Calculated properties

NbAgCo3Ni [R3m] by r2SCAN -> density of states within about 0.2 eV of the Fermi energy 0.808 states/eV per atom, spin polarization near EF -31.99 %, largest atomic spin magnetic moment 1.658 μB
tetragonal yttrium bismuth oxide (Y2BiO2) [I4/mmm], +4.5% uniaxial strain along [100], other dimensions held by r2SCAN -> density of states within about 0.2 eV of the Fermi energy 0.128 states/eV per atom, applied uniaxial stress (σ > 0 for tension) 5.503 GPa
Mg2PtSn [P63/mmc] by LDA -> density of states within about 0.2 eV of the Fermi energy 0.220 states/eV per atom
Ti2TaLi [P4/mmm], on the lattice of Ti2TaZn by OFR2 -> density of states within about 0.2 eV of the Fermi energy 1.338 states/eV per atom, ⟨vF⟩ 2.472 10⁵ m/s
trigonal Nb2W3Mo4 intermetallic [P-3m1], -1% biaxial strain in the (0001) plane by HLE17 -> density of states within about 0.2 eV of the Fermi energy 0.542 states/eV per atom
monoclinic titanium molybdenum silicide (Ti2MoSi2) [C2/m] by r2SCAN+SOC -> density of states within about 0.2 eV of the Fermi energy 0.856 states/eV per atom
rhombohedral Zr3CN [R32] by HSE12 -> density of states within about 0.2 eV of the Fermi energy 0.528 states/eV per atom
2H-VTe2 by r2SCAN+rVV10 -> density of states within about 0.2 eV of the Fermi energy 0.294 states/eV per atom, spin polarization near EF 72.47 %, largest atomic spin magnetic moment 1.321 μB
tetragonal TaRh2Al intermetallic [P4/mmm] by r2SCAN -> density of states within about 0.2 eV of the Fermi energy 0.472 states/eV per atom, ⟨vF⟩ 6.287 10⁵ m/s, isotropic shear modulus μ (Hill approximation) 116.3 GPa, polycrystalline Young's modulus (Hill) 299.7 GPa, C11 412.0 GPa, C12 131.2 GPa
Y2AuZn [Pm] by r2SCAN -> density of states within about 0.2 eV of the Fermi energy 0.681 states/eV per atom, ⟨vF⟩ 3.251 10⁵ m/s, free-carrier plasma energy averaged over all directions 3.250 eV, ρ0λ averaged over transport directions 18.88 10⁻¹⁶ Ω m²
orthorhombic Fe5Ga intermetallic [Cmmm], -0.8% biaxial strain in the (001) plane by LDA -> density of states within about 0.2 eV of the Fermi energy 0.943 states/eV per atom, spin polarization near EF -14.59 %, largest atomic spin magnetic moment 2.289 μB
cubic SrZn5 intermetallic [F-43m] by WC (remark: doubtful) -> density of states within about 0.2 eV of the Fermi energy 0.448 states/eV per atom
tetragonal manganese germanide (Mn3Ge) [I4/mmm], +1% biaxial strain in the (100) plane, other dimensions held by EV93 (remark: not the ground state) -> density of states within about 0.2 eV of the Fermi energy 0.535 states/eV per atom, ⟨vF⟩ 2.937 10⁵ m/s, spin polarization near EF -33.25 %, largest atomic spin magnetic moment 2.064 μB; vs measured: unstrained Mn3Ge (D0_22, I4/mmm): ordered moment 1.9 μB (for Mn, 298 K, composition Mn3.4Ge, site II)
tetragonal Mg2Sc2Cu3Zn intermetallic [P-4m2] by HSE06 -> density of states within about 0.2 eV of the Fermi energy 0.539 states/eV per atom
orthorhombic zirconium vanadium boride (ZrV3B4) [Pmm2], on the lattice of ZrTa3B4 by GAM -> density of states within about 0.2 eV of the Fermi energy 0.439 states/eV per atom
La2Ir2Ni [Immm], +3% biaxial strain in the (001) plane by HSE06 -> density of states within about 0.2 eV of the Fermi energy 0.388 states/eV per atom, elastic strain energy 24.80 meV per atom, mean in-plane stress (negative in compression) 5.981 GPa
cubic WRu2Zn intermetallic [Fm-3m], at 2.5 GPa by PBEsol -> density of states within about 0.2 eV of the Fermi energy 0.154 states/eV per atom, ⟨vF⟩ 5.267 10⁵ m/s
cubic Lu2PtPd intermetallic [Fm-3m] by OFR2 -> density of states within about 0.2 eV of the Fermi energy 0.498 states/eV per atom
ZrNbC [P-62m], on the lattice of ZrWC by HSE06 -> density of states within about 0.2 eV of the Fermi energy 0.534 states/eV per atom
NiCuGa2 [I-4m2] by LDA -> density of states within about 0.2 eV of the Fermi energy 0.342 states/eV per atom, ⟨vF⟩ 6.800 10⁵ m/s
cubic Li3Pb intermetallic [Fm-3m], at 3 GPa by LDA -> density of states within about 0.2 eV of the Fermi energy 0.282 states/eV per atom, ⟨vF⟩ 9.066 10⁵ m/s
α-Sr2VO4 [I4/mmm], +2.4% biaxial strain in the (100) plane, other dimensions held by r2SCAN -> density of states within about 0.2 eV of the Fermi energy 0.304 states/eV per atom, spin polarization near EF 99.01 %, largest atomic spin magnetic moment 0.870 μB, elastic strain energy 14.80 meV per atom, mean in-plane stress (negative in compression) 6.994 GPa
trigonal VTi2SiC4 [P3m1] by MS-PBEl -> density of states within about 0.2 eV of the Fermi energy 0.285 states/eV per atom
cubic AuLi2Zn intermetallic [F-43m] by HSEsol -> density of states within about 0.2 eV of the Fermi energy 0.284 states/eV per atom, ⟨vF⟩ 10.78 10⁵ m/s